Computed values

* CdIn2GeO6 [P-6m2]: DFT (PBEsol) density of states within about 0.2 eV of the Fermi energy 0.076 states/eV per atom
* NbSnS2Se2 [P2/m], -1.6% biaxial strain parallel to (100): PBE+D3(BJ) density of states within about 0.2 eV of the Fermi energy 0.447 states/eV per atom, mean in-plane stress σ_∥ (positive = tensile) -2.223 GPa
* GaAlNAs [P3m1], -0.8% biaxial strain parallel to (0001): DFT-LDA density of states within about 0.2 eV of the Fermi energy 0.152 states/eV per atom
* K2InGaCl6 [Fm-3m], on the lattice of K2AuGaCl6: DFT (PBEsol) (remark: doubtful) density of states within about 0.2 eV of the Fermi energy 0.049 states/eV per atom
* LaAgZn [P-6m2], -1% [11-20] uniaxial strain: DFT (PBE) density of states within about 0.2 eV of the Fermi energy 0.783 states/eV per atom, strain energy 0.473 meV atom⁻¹, σ_uniaxial (tensile > 0) -0.582 GPa
* Nb3ZrN4 [Pm-3m]: WC (remark: doubtful) density of states within about 0.2 eV of the Fermi energy 0.484 states/eV per atom
* W2Mo2Ru3Rh [Pm], -2.4% [100] uniaxial strain: DFT (PBEsol) density of states within about 0.2 eV of the Fermi energy 0.799 states/eV per atom, strain energy 9.389 meV atom⁻¹, σ_uniaxial (tensile > 0) -8.295 GPa
* HfNb4N5 [I4/m], [001], [100] shear strain component = +3%: DFT (PBE) density of states within about 0.2 eV of the Fermi energy 0.320 states/eV per atom, strain energy 2.935 meV atom⁻¹, shear stress 2.836 GPa
* Ag5AuIn2 [C222], +1.6% uniaxial strain along [010], other dimensions held: DFT (PBEsol) (remark: doubtful: the k-mesh, or the interpolation on it, may be too coarse) density of states within about 0.2 eV of the Fermi energy 0.295 states/eV per atom
* Ti2NiCu [P21/m], +0.75% [001] uniaxial strain: DFT-LDA density of states within about 0.2 eV of the Fermi energy 0.666 states/eV per atom, strain energy 0.425 meV atom⁻¹, σ_uniaxial (tensile > 0) 1.338 GPa
* MoSiC2 [P-4m2], +3% biaxial strain parallel to (001), zero out-of-plane strain: r2SCAN meta-GGA density of states within about 0.2 eV of the Fermi energy 0.670 states/eV per atom, Fermi-surface average of v_F 3.886 10⁵ m/s, strain energy 27.88 meV atom⁻¹, mean in-plane stress σ_∥ (positive = tensile) 11.89 GPa
* CsCl-type TmCd [Pm-3m]: DFT-LDA density of states within about 0.2 eV of the Fermi energy 5.297 states/eV per atom, Fermi-surface average of v_F 0.719 10⁵ m/s, spin polarization around the Fermi energy -88.13 %, largest local spin magnetic moment μ_spin 1.227 Bohr magnetons
* TaWS4 [P-6m2], +1% biaxial strain parallel to (0001), zero out-of-plane strain: PBE+D3(BJ) density of states within about 0.2 eV of the Fermi energy 0.390 states/eV per atom
* Ni3CuAl4 [R-3m], -2% biaxial strain in the (0001) plane: r2SCAN meta-GGA density of states within about 0.2 eV of the Fermi energy 0.319 states/eV per atom
* Ni2Ge [P63/mmc], +1% biaxial strain in the (0001) plane: r2SCAN meta-GGA density of states within about 0.2 eV of the Fermi energy 0.607 states/eV per atom
* Ni2CuInBi [P3m1]: DFT (PBE) density of states within about 0.2 eV of the Fermi energy 0.368 states/eV per atom
* MoVS4 [P-6m2], +1.5% biaxial strain parallel to (0001), zero out-of-plane strain: rev-vdW-DF2 density of states within about 0.2 eV of the Fermi energy 0.316 states/eV per atom, spin polarization around the Fermi energy -43.62 %, largest local spin magnetic moment μ_spin 0.720 Bohr magnetons
* anti-NiAs-type NbN: r2SCAN meta-GGA density of states within about 0.2 eV of the Fermi energy 0.296 states/eV per atom, energy difference ΔE with respect to the I41md phase 169.7 meV atom⁻¹
* TiHfCN [R3m], in the unit cell of TiTaCN: DFT-LDA density of states within about 0.2 eV of the Fermi energy 0.292 states/eV per atom, Fermi-surface average of v_F 6.807 10⁵ m/s
* Hf2CSi [R-3m], under an applied pressure of 2 GPa: DFT (PBEsol) density of states within about 0.2 eV of the Fermi energy 0.323 states/eV per atom
* Sr3Ni2O5 [Immm]: TPSS density of states within about 0.2 eV of the Fermi energy 0.347 states/eV per atom, spin polarization around the Fermi energy -49.51 %, largest local spin magnetic moment μ_spin 0.375 Bohr magnetons
* In2S2Se [P-3m1]: DFT (PBEsol) density of states within about 0.2 eV of the Fermi energy 0.331 states/eV per atom
* ordered Ti1.5Zr1.5C2 [P3m1]: DFT-LDA density of states within about 0.2 eV of the Fermi energy 0.266 states/eV per atom
* CdSnSSe [P4/mmm]: DFT-LDA density of states within about 0.2 eV of the Fermi energy 0.196 states/eV per atom, Fermi-surface average of v_F 7.364 10⁵ m/s